Q: What does SCAN+rVV10 give for rhombohedral BaBiO3 (R-3, #148) (-3% uniaxial deformation along [0001])?
A: The energy relative to the unstrained structure is 6.546 meV/atom and the σ (uniaxial, tension positive) is -4.139 GPa.

Q: What does PET-OMat-S (machine-learned potential) give for UCoGa5 (P4/mmm) (+3% uniaxial strain along [001], other dimensions held)?
A: The energy relative to the unstrained structure is 7.749 meV/atom and the σ (uniaxial, tension positive) is 4.523 GPa.

Q: What does PET-OMAD-S (machine-learned potential) give for A15 V3Si (+1.5% uniaxial deformation along [111])?
A: The energy relative to the unstrained structure is 1.856 meV/atom and the σ (uniaxial, tension positive) is 3.175 GPa.

Task: estimate the MACE-MPA-0 (machine-learned potential) result for CsCaSbCl6 (P312, #149) ((0001) in-plane biaxial strain of +1%).
Answer: energy relative to the unstrained structure 0.622 meV/atom and mean in-plane stress (negative in compression) 0.250 GPa

Q: What does MACE-MPA-0 (machine-learned potential) give for BiO2 (C2/c) (+1.5% biaxial strain in the (100) plane)?
A: The energy relative to the unstrained structure is 2.877 meV/atom and the mean in-plane stress (negative in compression) is 1.907 GPa.

Q: What does SCAN+rVV10 give for TiS3 (P21/m, #11) (+1.5% shear, axes [010] and [001])?
A: The energy relative to the unstrained structure is -0.726 meV/atom and the τ_shear is -0.037 GPa.

Q: What does PET-MAD-S 1.6 (machine-learned potential) give for Zr2Ti4GeAs2 (Amm2, #38) ((001) in-plane biaxial strain of +3%)?
A: The energy relative to the unstrained structure is 19.64 meV/atom and the mean in-plane stress (negative in compression) is 5.800 GPa.

Task: estimate the MACE-MPA-0 (machine-learned potential) result for bcc V (+1.5% uniaxial deformation along [111]).
Answer: energy relative to the unstrained structure 0.205 meV/atom and σ (uniaxial, tension positive) 0.350 GPa

Q: What does MACE-MPA-0 (machine-learned potential) give for Ba6Zn2HgIn3 (Immm, #71) (+2.25% shear, axes [010] and [100])?
A: The energy relative to the unstrained structure is 1.210 meV/atom and the τ_shear is 0.462 GPa.

Q: What does LDA give for MnFe4Al3 (P4/mmm, #123) (-2% uniaxial deformation along [001]) (remark: doubtful)?
A: The energy relative to the unstrained structure is 3.185 meV/atom and the σ (uniaxial, tension positive) is -4.853 GPa.

Q: What does PET-OMat-S+D3(BJ) (machine-learned potential) give for 2H-WS2 (P63/mmc) (+2.4% shear strain between [11-20] and [1-100])?
A: The energy relative to the unstrained structure is 2.990 meV/atom and the τ_shear is 2.245 GPa.

Task: estimate the PET-OMat-S (machine-learned potential) result for Np2Te5 (P42/nmc) (+0.5% uniaxial strain along [110]).
Answer: energy relative to the unstrained structure 0.096 meV/atom and σ (uniaxial, tension positive) 0.223 GPa

Q: What does MACE-MPA-0 (machine-learned potential) give for CoCu2Al4 (C2/m, #12) ((001) in-plane biaxial strain of +2%)?
A: The energy relative to the unstrained structure is 4.403 meV/atom and the mean in-plane stress (negative in compression) is 2.470 GPa.

Q: What does SevenNet-0 (machine-learned potential) give for CrRu2Rh6 (C2/m, #12) ((001) in-plane biaxial strain of +1.2%)?
A: The energy relative to the unstrained structure is 4.045 meV/atom and the mean in-plane stress (negative in compression) is 3.763 GPa.

Task: estimate the r²SCAN result for Mg3Hg2STe4 (R3m) (+3% uniaxial strain along [1-100], other dimensions held).
Answer: energy relative to the unstrained structure 5.650 meV/atom and σ (uniaxial, tension positive) 1.837 GPa

Task: estimate the r2SCAN+rVV10 result for InBi4Se7 (P-3m1, #164) ((0001) in-plane biaxial strain of -1%).
Answer: energy relative to the unstrained structure 0.944 meV/atom and mean in-plane stress (negative in compression) -0.622 GPa